Computed values

Crystal & Space group & System & Method & Remark & Smallest-magnitude principal component of A(²⁷Al) [MHz] & Aluminum-27 A-tensor principal value ranked second by magnitude [MHz] & Largest-magnitude principal value of the ²⁷Al hyperfine tensor [MHz] \\
\hline
alpha-Al2O3 & R-3c & interstitial Fe, charge 0, spin 1, about S6 symmetry, nucleus: Al with 6 O at 1.85 to 1.98 Å, 2.79 Å from the atom with the most spin, mean of 6 alike & HSE06 hybrid DFT & the isotropic part lacks core polarization & 0.60 & -1.98 & -2.00 \\